{"compound": "In5GaP3Sb3", "space_group": "P3m1", "method": "HSE06 hybrid DFT", "computed band-gap energy [eV]": 0.00}
{"compound": "Rb2GeClBr5", "space_group": "I4mm", "system": "+2.4% equibiaxial strain in (001), other strain components zero", "method": "MGGAC", "computed band-gap energy [eV]": 2.09}